Computed values

| compound | symmetry | system | method | remark | result |
|---|---|---|---|---|---|
| gas-phase dissociative ionization e⁻ + SeH(SMe) → Se(SMe) + H⁺ + 2 e⁻ | - | - | ωB97M-V//ωB97X-D3(BJ) | not checked against measurements | thermochemical threshold energy at 0 K 16.21 eV |
| C2_ads → 2 C_ads on HfN(100) (Hf/N-term.) | - | - | r2SCAN+rVV10//rev-vdW-DF2 | not checked against measurements; the program warned about an electronic state | reaction energy (each species adsorbed separately) 1.32 eV |
| gaseous IBr | - | name: iodine monobromide | ωB97M-V without VV10//ωB97X-D3(BJ) | - | dipole moment 0.63 D |
| reaction VF4⁺(g) → VF3(g) + F⁺(g) | - | - | ωB97M-V//ωB97X-D3(BJ) | not checked against measurements | dissociation energy at 0 K 11.23 eV |
| Ti at the coincidence heterointerface formed by Ta-terminated trigonal Ta2N(0001) and Cu(111) | - | A = 0.72 nm² per solute, coincidence lattice of 13:9 surface meshes, azimuthal rotation 13.9°, Ta2N strained by -1.2% and -1.2% | RPBE | the same calculation in r2SCAN missed its lab check; an idealized interface, with no sites tried inside the Ta2N; the conductor would break within itself first | Rice-Wang change in the work of separation per solute atom (negative if embrittling) (solute on the Ta2N fracture surface) 0.59 eV |
| the gas-phase reaction Ti(OMe)4(NMe3) → Ti(OMe)4 + NMe3 | - | - | a collision-limit estimate on ωB97M-V//PBE0-D3(BJ) | not checked against measurements | log10 of an upper bound on the high-pressure rate constant in s⁻¹ (200 °C) 12.4 |
| gas-phase ion-pair formation e⁻ + GaMeF → GaMe⁺ + F⁻ + e⁻ | - | - | CCSD(T)//ωB97X-D3(BJ) | not checked against measurements | thermochemical threshold energy at 0 K 8.55 eV |
| O atom loss from gas-phase HfOBr2⁻ to give HfBr2⁻ | - | - | ωB97M-V//ωB97X-D3(BJ) | not checked against measurements | dissociation energy at 0 K 7.97 eV |
| amorphous In-Ga-Zn-O (In:Ga:Zn = 5:1:6) | - | O atom (bonded to 1 In and 2 Zn; 3.63 Å from the defect) at an O vacancy holding one H (charge -1; as H on metal; the missing O was bonded to 4 In; nearest metals In at 1.7 Å, In at 2.2 Å, In at 2.3 Å, In at 2.6 Å and In at 3.7 Å) | LAK on r2SCAN geometries | such values missed their lab check; a learned potential made the glass; it may ionize in a larger cell; metals trap two of the electrons, and in HSE06 such forms are almost never as stable as charge +1 | quadrupole coupling C_Q of ¹⁷O 2.72 MHz |
| gas-phase dissociative ionization e⁻ + BCl2(acac) → BCl2 + acac⁺ (rearranged) + 2 e⁻ | - | acac: acetylacetonato | ωB97M-V//ωB97X-D3(BJ) | not checked against measurements | thermochemical threshold energy at 0 K 14.12 eV |
| isolated neutral Br–Sr diatomic system | - | lowest unrestricted SCF solution located | scalar-relativistic r2SCAN | - | net number of unpaired spins (0.3 Å apart) 1; net number of unpaired spins (0.35 Å apart) 1; net number of unpaired spins (0.4 Å apart) 1; net number of unpaired spins (0.45 Å apart) 1; net number of unpaired spins (0.5 Å apart) 1; net number of unpaired spins (0.6 Å apart) 1 |
| α-Ta | - | - | RPBE + Boltzmann transport | the mean free path is too short for Boltzmann transport to be reliable | electron mean free path at 295 K, as ρλ over the phonon-limited resistivity 3.14 nm; current-weighted electron mean free path at 295 K 3.51 nm |
| free-standing HfO2 slab (parent phase: polar orthorhombic Pca21, orientation: (111), cation layers: 4) | - | without surface passivation, polar axis along [001] | LDA on r2SCAN+rVV10 geometries | not checked against measurements | energy of the crystal that it was cut from relative to the bulk monoclinic (P21/c) phase 48.6 meV per cation; vacuum level at the polarization's positive face minus that at its negative face -1.60 eV |
| the gas-phase reaction [Cu(triaz)]2 → 2 Cu(triaz) | - | triaz: 1,3-diisopropyltriazenido | a collision-limit estimate on ωB97M-V//PBE0-D3(BJ) | not checked against measurements; the functionals disagree widely | log10 of an upper bound on the high-pressure rate constant in s⁻¹ (200 °C) -23.0; log10 of an upper bound on the high-pressure rate constant in s⁻¹ (300 °C) -15.2; log10 of an upper bound on the high-pressure rate constant in s⁻¹ (400 °C) -9.8 |
| amorphous In-Ga-Zn oxide (In:Ga:Zn = 2:1:1) | - | O atom (bonded to 4 In; 2.70 Å from the defect) at an O vacancy (charge +2; the missing O was bonded to 3 In and 1 Zn; nearest metals Zn at 2.1 Å, In at 2.2 Å, In at 2.8 Å, In at 2.9 Å and Ga at 3.1 Å) | r2SCAN | not checked against measurements; a learned potential made the glass; includes a lasting rearrangement of the glass; without the cell's charged background, about 0.2 eV higher per unit of positive charge; with the core hole its sign may differ | initial-state O 1s binding-energy shift (relative to its element's mean in the defect-free film) 0.20 eV; initial-state O 1s binding-energy shift (relative to the same atom without the defect) 0.31 eV |
| reaction of H3PO4 with SiF(OH)3 in aqueous solution to form HF and Si(OH)3(OP(O)(OH)2) | - | undissociated solutes at 1 mol L⁻¹ in pure water, no explicit solvent molecules | ωB97M-V/SMD//B3LYP-D4 | checked against only a few measurements; the continuum hydrates HF too weakly | Gibbs energy of reaction at 25 °C 41.6 kJ/mol; electronic energy of reaction 28.7 kJ/mol |
| I in place of one Si atom 1.9 Å below the Si-terminated NbSi2(10-12) surface | - | - | r2SCAN+rVV10 on rescaled rev-vdW-DF2 geometries | the same calculation in rev-vdW-DF2 missed its lab check on pure metals; metastable, as a structure with a displaced host atom lies over 1 eV lower | substitution energy (I taken from gaseous HI minus ½ H2, Si returned to solid Si) 2.64 eV; segregation energy (from the like site 4.1 Å deep, negative if this site is favored) -0.64 eV |
| a-InGaZnO4 (cooling rate 3 K/ps) | - | O atom (neighbours Ga at 1.81 Å (which has 4 O), Ga at 1.84 Å (4 O), Zn at 1.92 Å (4 O)), melt-quench model no. 4, without defects | HSE06 ΔSCF on r2SCAN geometries | not checked against measurements; a learned potential made the glass | core-level O 1s binding-energy shift (relative to its element's mean in the defect-free film) 0.12 eV |
| AlH2(ads) → AlH(ads) + H(ads) on the Pt(111) surface | - | - | optB88-vdW//rev-vdW-DF2 | the same calculation in rev-vdW-DF2 missed its lab check; a bond is so stretched that an adsorbate may be little more than its pieces | activation barrier from the adsorbed reactant 0.03 eV |
| bare W(110) slab | - | reaction Ta(NMe2)5 → Ta(NMe2)4* + NMe2* (Ta(NMe2)5 = pentakis(dimethylamido)tantalum) at a full inhibitor layer of butanethiol (bound by BuSH → C4H9* + S* + ½ H2; 2.7 per nm²), surface cell area 1.48 nm², p = 10 Pa | transition-state theory on optB88-vdW//r2SCAN+rVV10 | not checked against measurements; a product has no bond to the surface, and might desorb; an unconfirmed saddle; the inhibitors move aside, over an unknown barrier; with estimated vibrations | log10 of the reverse rate constant in s⁻¹ (250 °C) 4.1 |
| O vacancy decorated with 2 H atoms near the amorphous Al2O3/amorphous InGa3Zn2O8 interface | - | at a depth of 2.6 Å in amorphous InGa3Zn2O8 from interface 1 | r2SCAN | one site in one model; shallow levels aren't counted; the passivant doesn't stay bonded at the defect; includes a wider rearrangement of the stack; its depth differs with its charge | stable charge with the Fermi level at the VBM of amorphous InGa3Zn2O8 4 e; stable charge with the Fermi level at the CBM of amorphous InGa3Zn2O8 2 e |
| amorphous indium-zinc oxide (1:1 In:Zn) | - | O atom (bonded to 3 In and 1 Zn; 3.83 Å from the defect) (the higher in shift of 2 such) at an O vacancy (charge +2; the missing O was bonded to 4 In; nearest metals In at 1.8 Å, In at 2.3 Å, In at 2.7 Å, In at 2.7 Å and In at 3.4 Å) | r2SCAN | not checked against measurements; a learned potential made the glass; the structure isn't a minimum in HSE06; includes a lasting rearrangement of the glass; without the cell's charged background, about 0.2 eV higher per unit of positive charge; with the core hole its sign may differ | initial-state O 1s binding-energy shift (relative to its element's mean in the defect-free film) 0.67 eV; initial-state O 1s binding-energy shift (relative to the same atom without the defect) 0.36 eV |
| diamond cubic Si | Fd-3m | B on Si's site next to In on Si's site, in its lowest form at each charge | DD-r2SCAN | - | lowest principal value of the elastic dipole (positive if it expands the crystal) (charge -1, Fermi level at the valence band top) -5.9 eV; middle principal value of the elastic dipole (positive if it expands the crystal) (charge -1, Fermi level at the valence band top) -1.4 eV; highest principal value of the elastic dipole (positive if it expands the crystal) (charge -1, Fermi level at the valence band top) -1.4 eV |
| amorphous In-Ga-Zn oxide (In:Ga:Zn = 1:3:6) | - | O atom (bonded to 1 In, 1 Ga and 1 Zn; to 2 In, 1 Ga and 1 Zn without the defect; 3.18 Å from the defect) at an O vacancy holding one H (charge -1; as H on metal; the missing O was bonded to 2 In, 1 Ga and 1 Zn; nearest metals In at 2.0 Å, Zn at 2.0 Å, Ga at 2.5 Å, In at 2.6 Å and Zn at 3.1 Å) | r2SCAN | not checked against measurements; a learned potential made the glass; the structure isn't a minimum in HSE06; metals trap two of the electrons, and in HSE06 such forms are almost never as stable as charge +1; includes a lasting rearrangement of the glass; without the cell's charged background, about 0.2 eV higher per unit of positive charge; with the core hole its sign may differ | initial-state O 1s binding-energy shift (relative to its element's mean in the defect-free film) 0.35 eV; initial-state O 1s binding-energy shift (relative to the same atom without the defect) -0.32 eV |